Calculated properties

oxygen vacancy with an added chlorine atom near the interface of amorphous Al2O3 deposited on monolayer MoS2, 1.5 Å into the amorphous Al2O3 from interface 1 | r2SCAN+rVV10 (remark: one site in one model; shallow levels aren't counted) | stable charge across the gap of monolayer MoS2 1 e
O dangling bond (backed by two Hf) with F in place of the O near the interface of amorphous HfO2 on monolayer MoS2, 1.4 Å into the amorphous HfO2 from interface 2 | HISS (remark: one site in one model; shallow levels aren't counted) | stable charge across the gap of monolayer MoS2 0.00 e